| compound | space group | system | functional | calculated bandgap [eV] |
|---|---|---|---|---|
| rhombohedral Ga$_4$AlP$_4$As(11$\bar{2}$0) surface | No. 160 | thickness t = 5.8 Å | WC | 0.32 |